First-principles data

Au5BO4 (P1) by r2SCAN -> formation energy from the elements -0.5 eV atom⁻¹
SrFe2O3(O2) (P2/c) by r²SCAN+U -> density 4.91 g/cm³, energy relative to competing phases 66 meV atom⁻¹
V2SiO5 (Fddd) by r²SCAN+U -> largest altermagnetic splitting between spin-up and spin-down bands 0.16 eV, average altermagnetic spin splitting 0.048 eV, energy of the lowest non-altermagnetic order relative to the lowest altermagnetic order 0.8 meV per magnetic atom
ZnGa2HfS6 (zinc gallium hafnium sulfide) (P-1) by r²SCAN+rVV10 -> formation energy from the elements -1.1 eV atom⁻¹
Mg2HgCdTe4 (magnesium mercury cadmium telluride) (Pmn21) by HSE06 -> theoretical minimum direct energy gap 1.93 eV
ZrWN2 (zirconium tungsten nitride) (Pnma), (011) facet by r2SCAN -> surface energy 2.0 J m-2
YAuF6 (yttrium gold fluoride) (P4/mnc) by r2SCAN -> formation energy from the elements -2.8 eV atom⁻¹
KNa2MnGa2O6(OH)4 (P1) by r2SCAN -> formation energy from the elements -1.6 eV atom⁻¹
Mg6Ti8N7 (magnesium titanium nitride) (P-3m1) by r²SCAN, harmonic -> r2SCAN-calculated lowest optical vibrational frequency at Γ (minus sign for imaginary modes) 42 cm^-1, r2SCAN wavenumber of the highest optical mode at Γ excluding the non-analytical term 596 cm^-1, lowest phonon frequency at cell-doubling wave vectors from r2SCAN (negative values denote imaginary modes) 14 cm^-1, frequency of the leading phonon instability in r²SCAN (negative, 0 if no mode is unstable) 0 cm^-1, maximum phonon frequency (r2SCAN) 597 cm^-1, r²SCAN mean phonon frequency 331 cm^-1
ZrOSe (P213) by HSE06 -> theoretical Eg 2.9 eV
intermetallic LaAu3Zn5 (Cmcm) by r2SCAN -> volume 19 Å^3/atom
InRhVO6 (indium rhodium vanadium oxide) (P21) by r2SCAN -> volume 12 Å^3/atom